According to GGA-PBEsol, monoclinic Sc$_{5}$O$_{7}$ in C2/m has a net magnetization of 0.00 Bohr magnetons per atom. At the HSE06 with spin-orbit coupling where it matters, averaged at 300 K level, monoclinic ZrSe$_{3}$ in P2$_{1}$/m shows an average hole effective mass (HSE06) of 0.54 m_0.